{"compound": "quartz (SiO2)", "space_group": "P3221", "system": "C_Si-Al_Si, charge +1, spin 1, about C1 symmetry, nucleus: Al with 4 O at 1.68 to 1.81 Å, part of the defect, 3.56 Å from the atom with the most spin", "method": "HSE06", "²⁷Al quadrupolar coupling constant [MHz]": -12.6, "EFG asymmetry parameter η": 0.75, "∫(ρ↑ − ρ↓) dV over the atom's Voronoi cell [electrons]": -0.013, "local s-channel spin population (PAW-sphere projection) [electrons]": -0.003, "p-orbital spin population in the atom's PAW sphere [electrons]": -0.007, "d-projected spin magnetization within the atom's PAW sphere [electrons]": -0.004}
{"compound": "reaction Ru(Me-amd)* + O* → Ru(CH3NC(CH3)NCH2)* + OH* on Ru(0001)", "system": "Me-amd: N,N'-dimethylacetamidinate", "method": "r2SCAN+rVV10//rev-vdW-DF2", "remark": "this method puts whole depositions too far uphill", "reaction energy relative to isolated adsorbed species, without coadsorbate interactions [eV]": 0.34}
{"compound": "Si", "space_group": "Fd-3m", "system": "in tension along [221], other stresses relaxed", "method": "r2SCAN", "lateral strain ε_lat parallel to [1-10] at 15% axial extension [%]": -0.9, "lateral strain ε_lat parallel to [1-10] at 17.5% axial extension [%]": -1.0, "lateral strain ε_lat parallel to [1-10] at 20% axial extension [%]": -0.9, "lateral strain ε_lat parallel to [1-10] at 22.5% axial extension [%]": -1.0, "lateral strain ε_lat parallel to [1-10] at 25% axial extension [%]": -0.9, "lateral strain ε_lat parallel to [1-10] at 27.5% axial extension [%]": -0.6}
{"compound": "initially bare W(110), after adsorbing 4.7 Cl per nm²", "system": "0.85 nm² cell", "method": "r2SCAN+rVV10", "Q_Bader (mean, before modification) of surface W that ends up bonded to 1 added Cl [e]": -0.07, "mean Bader charge of surface W bonded to 1 added Cl, after modification [e]": 0.15, "average initial length of the W–W back bonds left unbroken by the modification, for surface W atoms that bond to 1 added Cl [angstrom]": 2.717, "mean d(W–W) of intact back bonds, post-modification, surface W with 1 added Cl [angstrom]": 2.723}
{"compound": "P2* cracking to 2 atomic P* on a CoAl(110) slab with an Al/Co mixed termination", "method": "rev-vdW-DF2", "remark": "this method missed its lab check; the saddle has no imaginary mode on a rigid slab", "forward barrier Ea,fwd, referenced to the adsorbed reactant [eV]": 0.17}
{"compound": "corundum V2O3", "space_group": "R-3c", "lab value": "ordered moment = 1.2 μB (for V)", "method": "rev-vdW-DF2", "remark": "open d shells are described poorly without a U; only collinear orders in a small cell were searched", "M_tot per f.u. [Bohr magnetons]": 2.23, "max. atomic moment [Bohr magnetons]": 1.03}
{"compound": "InP", "space_group": "F-43m", "system": "coherent twin boundary on (111), a rotation twin, with 10×10²⁰ free electrons per cm³", "method": "r2SCAN", "remark": "not checked against measurements", "fault energy per unit area [mJ/m²]": 9.8}
{"compound": "an O vacancy in amorphous In-Ga oxide (In:Ga = 2:1)", "system": "180-atom sample no. 7, Fermi level at the conduction band minimum, against ½O2", "method": "HISS", "remark": "a learned potential made the glass; not checked against measurements; corrected for the glass's own relaxation", "sum of the lowest formation energy and the long-range migration barrier, charge +2 [eV]": 3.70}
{"compound": "surface reaction CH3N(CH2)CHCHN(CH2)CH2* → CH3N(CH)CHCHN(CH2)CH2* + H* on the Ni-terminated δ-Ni2Si(100) surface (axes b < a < c)", "method": "RPBE//rev-vdW-DF2", "forward barrier Ea,fwd, referenced to the adsorbed reactant [eV]": 1.02}
{"compound": "AlN", "system": "H_i-V_Al, charge -1, spin 1/2, about Cs symmetry, nucleus: Al with 4 N at 1.87 to 1.90 Å, 1.87 Å from the atom with the most spin", "method": "DD-PBE0 on HSE06 geometries", "remark": "the isotropic part lacks core polarization", "isotropic component of the aluminum-27 hyperfine interaction [MHz]": -27.7, "²⁷Al anisotropic hyperfine constant b (A∥ = a + 2b) [MHz]": 1.17}
{"compound": "amorphous indium gallium oxide (1:1 In:Ga) with one O replaced by N", "system": "at an O site originally bonded to Ga at 1.82 Å, In at 2.03 Å, Ga at 2.11 Å", "method": "HISS", "remark": "a learned potential made the glass; not checked against measurements, and a related check on crystals missed; one site in one model; includes a lasting rearrangement of the glass", "trap depth Ec − Et (-/+) [eV]": 1.17, "trap level Et − Ev (-/+) [eV]": 2.55}
{"compound": "O-deficient, In-doped monoclinic ZrO2 (P21/c), 6.25% of cation sites holding In and 1.56% of O sites empty for charge neutrality", "system": "no applied stress, one SQS realization with cell contents Zr30In2O63", "method": "HSE06", "remark": "not checked against measurements", "computed energy gap (counting any defect levels) [eV]": 5.0}
{"compound": "the reaction Al(N(CH3)2)F2* → AlF2* + N(CH3)2* on Al/Ir-terminated IrAl(110)", "method": "RPBE//rev-vdW-DF2", "forward barrier Ea,fwd, referenced to the adsorbed reactant [eV]": 1.02, "transition-state energy relative to the gas-phase reactant [eV]": -0.45}
{"compound": "Ge", "system": "H_i-Sn_Ge, N↑ − N↓ equivalent to 1 μB at q = 0 and 0 μB at q = -1", "method": "r2SCAN", "remark": "one charge is never the lowest (negative U); this method missed its lab check", "trap level Et − Ev (-/0) [eV]": 0.11, "trap depth Ec − Et (-/0) [eV]": 0.34}
{"compound": "CsHgBr3", "space_group": "Pm-3m", "system": "DFT-r2SCAN optimised crystal structure", "method": "r2SCAN+SOC + Boltzmann transport with a constant mean free path", "remark": "the same calculation in r2SCAN missed its lab check; without dispersion, so weakly bound layers or chains may lie too far apart; the mean Hall coefficient's sign depends on the scattering that is assumed", "ordinary Hall coefficient R0 in the weak-field limit at 295 K (negative for electron-like carriers) [×10⁻¹⁰ m³/C]": 66.9}
{"compound": "baddeleyite-type HfO2", "system": "Ni_i defect, charge -1, spin 1/2, about C1 symmetry, nucleus: O with 1 Ni at 1.94 Å and 3 Hf at 2.07 to 2.15 Å, 1.94 Å from the atom with the most spin", "method": "PBEsol on HSE06 geometries", "remark": "this charge is never the stable one", "¹⁷O A_iso [MHz]": -23.5, "¹⁷O dipolar hyperfine coupling T (A∥ = a_iso + 2T) [MHz]": -10.8, "eQV_zz/h at the ¹⁷O nucleus [MHz]": -2.33, "∫(ρ↑ − ρ↓) dV over the atom's Voronoi cell [electrons]": 0.064}
{"compound": "diamond (C)", "system": "V_C defect, μ_tot(q = 0) = 0 μB, μ_tot(q = -1) = 1 μB, q = -1 in a metastable atomic configuration", "method": "HISS", "remark": "the spin is unsure; may be a broken-symmetry spin state; such values missed their lab check", "photoluminescence linewidth at 0 K for recombination of a conduction-band electron with the defect in charge state 0 [eV]": 0.23, "full width at half maximum of the emission band at 0 K for hole capture at charge -1 [eV]": 0.25}
{"compound": "bare W(110) versus amorphous Si3N4 with 4.3 NH2 and 4.3 NH per nm²", "system": "initial uptake of Mo(CO)6 after the inhibitor N,N-dimethylaniline (100 Pa; a layer with a one-molecule gap in each cell wherever it stays), precursor at 10 Pa", "method": "transition-state theory on optB88-vdW//r2SCAN+rVV10 (no better than guessing on published processes)", "remark": "r2SCAN+rVV10 missed its lab check on sticking probabilities; first steps on ideal surfaces, not a film's selectivity; one patch of a glass that a learned potential made; the slab has a lower form; this approach missed its lab check on selectivity; uptake on W(110) may be too high", "lg of the substrate-to-substrate uptake rate ratio, W(110) divided by Si3N4, T = 150 °C": 10.4, "lg of the substrate-to-substrate uptake rate ratio, W(110) divided by Si3N4, T = 250 °C": 9.2, "lg of the substrate-to-substrate uptake rate ratio, W(110) divided by Si3N4, T = 350 °C": 8.4}
{"compound": "gaseous FeCp", "system": "name: (cyclopentadienyl)iron", "method": "B2GP-PLYP-D3(BJ)//ωB97X-D3(BJ)", "remark": "not checked against measurements; a ground state's spin is unsure; an electronic state is unsure", "vertical electron affinity [eV]": 0.45}
{"compound": "clean TiN(100)", "system": "reaction [C4H11O3Si]* + Ru(tmm)(CO)3 → [C4H11O3Si]Ru(tmm)(CO)2* + CO (Ru(tmm)(CO)3 = tricarbonyl(trimethylenemethane)ruthenium) at a full inhibitor layer of butyltrihydroxysilane (bound by Si(nBu)(OH)3 → SiC4H11O3* + ½ H2; 5.6 per nm²), surface cell area 1.78 nm², p = 10 Pa", "method": "transition-state theory on rev-vdW-DF2//r2SCAN+rVV10", "remark": "not checked against measurements; from a constrained structure, not a true saddle; its electronic state is in doubt; the final products' energy is unknown; with estimated vibrations", "log10(net TOF / s⁻¹) at 150 °C, without competing reactions": -98.9, "log10(net TOF / s⁻¹) at 250 °C, without competing reactions": -80.5, "log10(net TOF / s⁻¹) at 350 °C, without competing reactions": -67.9}
{"compound": "alpha-Al2O3", "system": "H_i defect, q = -1, point group S6", "method": "RPBE at r2SCAN's lattice", "average distance between the defect H atom and 2 neighboring Al atoms [angstrom]": 1.659}
{"compound": "BaAu2", "space_group": "P6/mmm", "system": "DFT-r2SCAN optimised crystal structure", "method": "r2SCAN+SOC", "ballistic conductance per unit area across the (0001) plane [×10¹⁵ S/m²]": 0.203, "ballistic conductance per unit area across the (10-10) plane [×10¹⁵ S/m²]": 0.339, "ballistic conductance per unit area across the (11-20) plane [×10¹⁵ S/m²]": 0.339, "ballistic conductance per unit area across the (10-11) plane [×10¹⁵ S/m²]": 0.307}
{"compound": "amorphous mixed oxide of indium, gallium and zinc in the atomic proportions 1:3:2", "system": "Zn atom (bonded to 4 O; 3.61 Å from the defect) at an O vacancy holding one H (charge -1; as H on metal; the missing O was bonded to 1 In, 1 Ga and 2 Zn; nearest metals Ga at 1.5 Å, Zn at 1.9 Å, Zn at 2.6 Å, In at 2.7 Å and Ga at 3.6 Å)", "method": "r2SCAN", "remark": "such values missed their lab check; a learned potential made the glass; it may ionize in a larger cell; metals trap two of the electrons, and in HSE06 such forms are almost never as stable as charge +1", "⁶⁷Zn quadrupole coupling constant (C_Q) [MHz]": -22.5, "EFG asymmetry parameter η": 0.69}
{"compound": "amorphous InGaZnO4 of low density (4.75 g/cm³)", "system": "O atom (of a hydroxyl; neighbours In at 2.18 Å (which has 5 O), In at 2.20 Å (6 O); H at 0.970 Å; 0.97 Å from the defect) at interstitial H (charge +1; as a hydroxyl; nearest metals In at 2.6 Å, In at 2.6 Å, Ga at 2.8 Å, Zn at 3.4 Å and In at 3.5 Å), 1 eV broadening, energy scale calibrated to ZnO's measured peak", "method": "r2SCAN with a full core hole", "remark": "such values missed their lab check; a learned potential made the glass", "O K-edge onset energy (σ = 0.25 Mb) [eV]": 533.12, "E_centroid (O K-edge XAS, 528–548 eV) [eV]": 538.97, "energy position of peak 1 of 3 in the O K-edge X-ray absorption near-edge structure [eV]": 535.2, "energy position of oxygen K-edge XANES peak 2 of 3 [eV]": 539.8, "O K-edge XAS peak energy E_peak (3rd of 3) [eV]": 545.7}
{"compound": "Hf–O bond scission in Hf(OH)3-OHf(OH)3, a molecular model of HfO2, via acidic hydrolysis with H3O⁺ in water", "system": "no further explicit waters, etchant at 1 mol/L, hydrolysis", "method": "B3LYP-D4/C-PCM", "remark": "this method missed its lab check; the metal has fewer neighbors than in many solids, so may react far more easily than its film; the metal may hold too few waters; with so few waters the separated reactants lie too high, so the etchant seems too reactive; ωB97M-V's barriers on metals are below measured ones; forms with a further bridge, which can be much lower, were left out", "rise in G at 25 °C evaluated between the same two points as the ωB97M-V barrier [kJ/mol]": 59.5}
{"compound": "gas-phase electron-impact dissociative ionization Mo(C2H4)(CO)5 + e⁻ → CO⁺ + Mo(C2H4)(CO)4 + 2e⁻", "method": "B2GP-PLYP-D3(BJ)//ωB97X-D3(BJ)", "remark": "not checked against measurements", "reaction threshold energy from thermochemistry at 0 K [eV]": 15.55}
{"compound": "TaN", "space_group": "P-6m2", "system": "isolated [10-10] nanowire with a diameter of 1.23 nm, made, periodic Ta28N28 cell of 56 atoms, current parallel to the wire at 300 K, weighted by atomic-sphere projections", "method": "r2SCAN", "remark": "magnetic here, unlike the bulk, perhaps spuriously; very sensitive to the Fermi level; another spin state competes; the k-mesh may miscount a channel", "relative contribution of under-coordinated atoms to the ballistic conductance [%]": 70.0}
{"compound": "gaseous RhBr4⁻", "system": "anion of: rhodium tetrabromide", "method": "ωB97M-V//ωB97X-D3(BJ)", "remark": "a ground state's spin is unsure", "spin multiplicity of the lowest electronic state": 3}
{"compound": "solid Mo(C11H14)(CO)3 (C11H14 has SMILES CC1Cc2ccccc2C1C)", "system": "molecular crystal, space group P212121, 4 formula units per primitive cell, hypothetical packing copied from the Cr analogue", "method": "rev-vdW-DF2", "average length of the Mo–C bonds [angstrom]": 2.247, "shortest intermolecular C···H distance [angstrom]": 2.65, "shortest intermolecular O···H distance [angstrom]": 2.39, "closest approach of carbon atoms in different molecules [angstrom]": 3.43, "shortest intermolecular Mo···O distance [angstrom]": 4.17}
{"compound": "amorphous In-Ga-Zn oxide (In:Ga:Zn = 3:1:2)", "system": "In atom (neighbours O at 2.07, 2.15, 2.16, 2.20 and 2.23 Å; nearest metal Zn at 3.23 Å; 4.2 Å from the defect) at interstitial H (charge 0; as H on metal; nearest metals Zn at 1.7 Å, In at 1.9 Å, In at 2.8 Å, Zn at 2.9 Å and Zn at 3.0 Å)", "method": "HSE06 on r2SCAN geometries", "remark": "a learned potential made the glass; the structure isn't a minimum in HSE06; this form is never the stable one in HSE06", "l = 0 component of the spin population in the atom's PAW augmentation sphere [electrons]": -0.005, "p-orbital spin population in the atom's PAW sphere [electrons]": -0.003, "local d spin magnetization in the PAW sphere [electrons]": 0.002}
{"compound": "Ir(cod) adsorbed on Ir(211)", "system": "cod: 1,5-cyclooctadiene", "method": "r2SCAN+rVV10//rev-vdW-DF2", "remark": "the same calculation in rev-vdW-DF2 missed its lab check", "formation energy referenced to solid Ir and gas-phase CH4 and H2 [eV]": 5.85}
{"compound": "germanium vacancy close to the interface between SiO2 and Si0.75Ge0.25(001) strained to the Si lattice constant", "system": "7.7 Å into Si0.75Ge0.25 from interface 1, local environment 1 Ge + 3 Si", "method": "HSE06", "remark": "one site in one model", "total spin moment in charge state +1 [Bohr magnetons]": 1, "shortest Si-Ge internuclear distance across the vacancy with the defect in charge state +1 [angstrom]": 3.14, "Hirshfeld spin population of the most spin-polarized atom, Si, charge state +1 [Bohr magnetons]": 0.46}